First-principles data

Within DFT-PBE, Cd4S3Se [Pmm2] (-0.8% biaxial strain in the (001) plane) is found to have a calculated band gap of 0.80 eV.